DFT results

At the r²SCAN level, wurtzite Al0.75Sc0.25N with B on 8.33% of the cation sites ((0001) film at -2% biaxial strain, one quasi-random Al32Sc12B4N48 cell, single domain) (remark: the same calculation in r2SCAN+rVV10 missed its lab check) shows a piezoelectric constant d33,f of a clamped film (along its normal) of 5.50 pm/V.